HfZrO4 (Pc), N on O's site, polar orthorhombic phase, Hf and Zr in alternate (001) planes, charge +1, on the O site with 2 Hf at 2.04 to 2.13 Å and 1 Zr at 2.17 Å
functional: DFT (r2SCAN)
Q_O (Bader, single atom at r = 1.5 Å from the defect centre): -0.93 e
Q_Hf (Bader, single atom at r = 2.1 Å from the defect centre): 2.62 e
Q_Hf (Bader, single atom at r = 2.2 Å from the defect centre): 2.59 e
Q_Zr (Bader, single atom at r = 2.3 Å from the defect centre): 2.65 e
O Bader charge (mean of 3 atoms, 2.7 Å from defect centre): -1.32 e
Q_O (Bader, single atom at r = 2.8 Å from the defect centre): -1.32 e

bare, unpassivated (101) surface of the anatase polymorph of TiO₂, surface O atom (bonded to 2 Ti, and to Mo of the adsorbate; 0.2 Å above the adsorbate-free surface's top heavy atom) beside the adsorbed product of the step MoO2Cl2 → MoO2Cl* + Cl*, coverage 0.86 per nm²
functional: r2SCAN on r2SCAN+rVV10 geometries
remark: the product may have lower forms
ground-state Bader charge of O: -1.09 e
O Bader charge (core-hole state, incl. hole charge): -0.71 e

o-Hf₀.₅Zr₀.₅O₂ layer with TiN(111) contacts on both sides and a surplus of 5.6 O atoms per nm², O atom (bonded to 2 Hf at 2.14 to 2.29 Å and 3 Ti at 2.17 to 2.47 Å; 1.5 Å outside the electrode's outer plane that the polarization points towards) in a stack
functional: DFT (r2SCAN)
remark: one small model of the interface; the oxide has a head-to-head domain wall
ground-state Bader charge of O: -1.44 e

InGaZnO4 (P2/m), Al on Ga's site next to a vacancy of Ga, Ga and Zn ordered in rows, charge -3
functional: DFT (r2SCAN)
Q_O (Bader, single atom at r = 1.1 Å from the defect centre): -1.44 e
O Bader charge (mean of 2 atoms, 2.5 Å from defect centre): -1.43 e
Q_Zn (Bader, single atom at r = 2.5 Å from the defect centre): 1.34 e
O Bader charge (mean of 2 atoms, 2.7 Å from defect centre): -1.25 e
Q_O (Bader, single atom at r = 2.8 Å from the defect centre): -1.37 e
Q_Zn (Bader, single atom at r = 2.8 Å from the defect centre): 1.32 e

(101) surface of α-cristobalite SiO₂ with a single-silanol density of 4.9 nm⁻², O atom (in C9H17HfN2O3; bonded to 2 O) of the adsorbed product of the step O-Hf(C5H5)(NMe2)2* + O3 → O-Hf(C5H5)(NMe2)(NMeCH2-OOOH)* (earlier: HfCp(NMe2)3 binds at O-H and loses NMe2 as HNMe2), coverage 0.61 per nm²
functional: r2SCAN on r2SCAN+rVV10 geometries
remark: the product may have lower forms
ground-state Bader charge of O: -0.07 e

HfO₂(1̄11) (monoclinic, hydroxylated, 2.3 terminal OH nm⁻² + 2.3 bridging OH nm⁻²), surface O atom (bonded to 2 H and Hf; donating an H bond to O; 0.4 Å above the adsorbate-free surface's top heavy atom) beside intact adsorbed hexafluoroacetylacetone (enol), coverage 0.76 per nm²
functional: r2SCAN on r2SCAN+rVV10 geometries
remark: at best metastable, as a reacted form is lower; a bond of the surface opens
ground-state Bader charge of O: -1.33 e
O Bader charge (core-hole state, incl. hole charge): -1.04 e

bare (001) surface of C54-TiSi₂, O atom (bonded to 2 Si and Ti of the surface) of reacted O2 (split into 2 × O (on Si and Ti)), coverage 0.64 per nm²
functional: r2SCAN on r2SCAN+rVV10 geometries
remark: the thin slab distorts; the surface is metastable, as it has a lower form; other products may be lower
ground-state Bader charge of O: -1.60 e
O Bader charge (core-hole state, incl. hole charge): -0.99 e
adsorbate Bader electron gain in the core-hole state (overstates charge transfer): 0.41

Ru(0001), with a quarter layer of O in hcp hollows (2×2), surface O atom (bonded to 3 Ru, and to Si of the adsorbate; 0.2 Å above the adsorbate-free surface's top heavy atom) beside reacted SiH(NMe2)3 (split into C6H18N3Si (on O) and H (on Ru)), coverage 0.99 per nm²
functional: r2SCAN on r2SCAN+rVV10 geometries
remark: other products may be lower
ground-state Bader charge of O: -1.33 e
O Bader charge (core-hole state, incl. hole charge): -0.88 e

monoclinic ZrO₂, pair made of aluminum incorporated on the zirconium sublattice and an oxygen monovacancy (Al(Zr)–V(O)), charge +1, on the O site with 3 Zr at 2.05 to 2.16 Å
functional: DFT (r2SCAN)
Q_O (Bader, single atom at r = 1.8 Å from the defect centre): -1.41 e
Q_O (Bader, single atom at r = 2.0 Å from the defect centre): -1.41 e
Q_O (Bader, single atom at r = 2.2 Å from the defect centre): -1.34 e
Q_O (Bader, single atom at r = 2.4 Å from the defect centre): -1.44 e
Q_O (Bader, single atom at r = 2.5 Å from the defect centre): -1.44 e
Q_O (Bader, single atom at r = 3.1 Å from the defect centre): -1.45 e

hydroxylated α-Al2O3(0001), with 15.3 bridging OH per nm², O atom (bonded to O of the surface; accepting 2 H bonds from O) of adsorbed atomic O, coverage 0.73 per nm²
functional: r2SCAN on r2SCAN+rVV10 geometries
ground-state Bader charge of O: -0.57 e

zircon-type ZrSiO₄, oxygen monovacancy (V(O)), charge +2
functional: DFT (r2SCAN)
Q_O (Bader, single atom at r = 4.3 Å from the defect centre): -1.45 e

clean Rh(111) surface, O atom (bonded to O, and to 2 Rh of the surface) of intact adsorbed O2, coverage 1.01 per nm²
functional: r2SCAN on r2SCAN+rVV10 geometries
ground-state Bader charge of O: -0.40 e
O Bader charge (core-hole state, incl. hole charge): -0.34 e
adsorbate Bader electron gain in the core-hole state (overstates charge transfer): 0.86

bare Si(100) in the p(2×2) buckled-dimer reconstruction, O atom (bonded to C, and to Si of the surface) of intact adsorbed EtCOOH, coverage 0.85 per nm²
functional: r2SCAN on r2SCAN+rVV10 geometries
ground-state Bader charge of O: -1.34 e
O Bader charge (core-hole state, incl. hole charge): -0.80 e
adsorbate Bader electron gain in the core-hole state (overstates charge transfer): 0.37

monoclinic Ga₂O₃, pair made of carbon incorporated on the oxygen sublattice and carbon incorporated on the oxygen sublattice (C(O)–C(O)), charge -2, on the O site with 3 Ga at 1.84 to 1.94 Å, atom: O with 4 Ga at 1.89 to 2.28 Å, 2.8 Å from the defect
functional: DFT (r2SCAN)
ground-state Bader charge of O: -1.32 e
change in O Bader charge relative to the perfect crystal: -0.01 e

bare Ir(111), O atom (in CO; bonded to C; one of 2 alike) of reacted Mo(CO)6 (split into C4MoO4 (on Ir) and 2 × CO (on Ir)), coverage 0.98 per nm²
functional: r2SCAN on r2SCAN+rVV10 geometries
remark: other products may be lower
ground-state Bader charge of O: -1.10 e
O Bader charge (core-hole state, incl. hole charge): -0.69 e
adsorbate Bader electron gain in the core-hole state (overstates charge transfer): 0.98
full span of initial-state O 1s XPS shifts within the set of like atoms (highest − lowest): 0.06 eV

a-SiO₂ between two TaN(001) contacts (4.0 extra O/nm²), O atom (bonded to 1 Si at 1.65 Å and 1 Ta at 1.92 Å with an angle of 156°; 2.2 Å into the amorphous SiO2 from the electrode's outer plane) in a stack
functional: DFT (r2SCAN)
remark: one small model of the interface
ground-state Bader charge of O: -1.43 e
electron accumulation on the atom upon its core ionization, counted over bands within approx. 1 eV of the Fermi level: -0.01

bixbyite In₂O₃ (Ia3̄, cubic), silicon incorporated on the indium sublattice (Si(In)), charge +1, on the In site with 6 O at 2.18 Å
functional: DFT (r2SCAN)
O Bader charge (mean of 6 atoms, 1.9 Å from defect centre): -1.40 e
In Bader charge (mean of 6 atoms, 3.3 Å from defect centre): 1.92 e
In Bader charge (mean of 3 atoms, 3.8 Å from defect centre): 1.93 e
O Bader charge (mean of 6 atoms, 4.0 Å from defect centre): -1.28 e

clean W(110) surface, O atom (bonded to 3 W of the surface) of reacted NO (split into N (on W) and O (on W)), coverage 0.88 per nm²
functional: r2SCAN on r2SCAN+rVV10 geometries
remark: other products may be lower
ground-state Bader charge of O: -1.16 e
O Bader charge (core-hole state, incl. hole charge): -0.78 e
adsorbate Bader electron gain in the core-hole state (overstates charge transfer): 0.62